DFT results

Task: estimate the r2SCAN result for LaTa4Ge2 (Cmmm).
Answer: ε″ (interband, 0.5 eV) 62, ε″ (interband, 0.75 eV) 38, ε″ (interband, 1 eV) 31, ε″ (interband, 1.25 eV) 27, ε″ (interband, 1.5 eV) 23 and ε″ (interband, 2 eV) 19

Task: estimate the r2SCAN result for Zr3Ru2Ga4 (C2/m).
Answer: worst-axis resistivity scaling figure of merit ρ_0 × λ 26.1 ×10⁻¹⁶ Ω m²

Task: estimate the r²SCAN+U result for Sr2MnCrO6 (Fm-3m).
Answer: slope of ln(magnetic moment) vs. ln(volume) 0.68 and incompressibility K 188 GPa

Q: What does r²SCAN+U give for alpha-NaMnO2 (C2/m)?
A: The hole effective mass at 2° from the a axis is 1.9 m₀, the m_h* along b is 2.8 m₀ and the hole effective mass m_h* at 2° from the (001) normal is 29 m₀.